compound	space group	system	functional	result
ordered Hf0.5Zr0.5B2	P6/mmm	-	r2SCAN, from the Fermi surface	⟨ωp⟩ 4.62 eV
Cu21OTe16	Pm	wavelength: 633, thickness: 10	r2SCAN, from the optical spectrum	Drude plasma energy ħω_p 2.22 eV
Sc4Tc2AlSi	P4/mmm	(112) surface	r2SCAN meta-GGA	surface energy 1.65 J/m2
Hf5Zr3Ti	P-62m	-	PBEsol with the coupling to phonons, with spin-orbit coupling	linear specific heat coefficient including spin-orbit effects 24.90 mJ/(mol K²)
ZnTcO3	Pca21	temperature: 300	r2SCAN meta-GGA	Γ_4ph/Γ_total of heat-carrying phonons at 300 K (r2SCAN, BTE) 15.8 %; mean free path above which phonons carry half of the heat at 300 K (Boltzmann transport, r²SCAN) 34.7 nm
Al3AsS6	P63	-	HSE06 hybrid DFT	calculated Eg (direct) 3.61 eV
Mg2W3O8	P213	-	r2SCAN meta-GGA	calculated VBM–CBM gap 1.55 eV
Ta9Co8CuGa2Ge7	I-4m2	temperature: 300	Boltzmann equation in r2SCAN	orientationally averaged κ_lat at 300 K from r2SCAN 17.9 W/(m K); mean relative phonon linewidth at 300 K (BTE, r2SCAN) 0.46 %
NiPtSe2Br2	P-3m1	(0001) surface	r2SCAN+rVV10	surface energy 0.14 J/m2
Ba3YRuO6	R-3c	-	r2SCAN meta-GGA	largest local moment 0.64 μB; saturation magnetization 0.07 T; energy of the lowest non-ferromagnetic order relative to the ferromagnetic state 1 meV per magnetic atom
RhPtSb	Pnma	-	r2SCAN+rVV10	cell volume per atom 17.0 Å3/atom
CuPdCl4	Pbam	-	r2SCAN+rVV10	strongest IR peak wavenumber 287 cm⁻¹; IIR of the most intense line 224 km/mol per formula unit; total IR intensity per unit volume 3.48 km/mol per Å³; ratio of strongest-line to total infrared intensity (I_max/I_tot) 48 %; highest Γ-point phonon frequency without LO–TO splitting 334 cm⁻¹